DFT (r2SCAN) predicts that interstitial O in amorphous In-Ga-Zn oxide (In:Ga:Zn = 1:2:1) (charge -2, as an oxide ion, with O bonded to Ga at 1.89 Å, Ga at 1.89 Å, Ga at 1.96 Å, Zn at 2.22 Å) (remark: a learned potential made the glass) has a highest local vibrational mode frequency of the defect (harmonic, frozen host) of 647 cm^-1 and a net atomic charge of that O from Bader analysis of -1.34 e.
DFT (r2SCAN) predicts that the F-for-O substitution in amorphous Ga-Zn oxide with 5 Ga to every 1 Zn (charge -1, as a fluoride ion, with two electrons trapped near it, with F bonded to Ga at 1.81 Å) (remark: a learned potential made the glass) has a highest local vibrational mode frequency of the defect (harmonic, frozen host) of 519 cm^-1 and a net atomic charge of that F from Bader analysis of -0.79 e.
DFT (r2SCAN) gives an interstitial N2 molecule in amorphous Ga-Zn oxide (Ga:Zn = 2:1) (charge 0, as an N2 molecule, with N bonded to no metal, and N bonded to no metal) (remark: a learned potential made the glass) a highest local vibrational mode frequency of the defect (harmonic, frozen host) of 2400 cm^-1.
DFT (r2SCAN) gives the Cl_O defect in amorphous InGaZnO₄ (charge +1, as a chloride ion, with Cl bonded to Ga at 2.24 Å, In at 2.52 Å, In at 2.89 Å) (remark: a learned potential made the glass) a highest local vibrational mode frequency of the defect (harmonic, frozen host) of 312 cm^-1 and a net atomic charge of that Cl from Bader analysis of -0.60 e.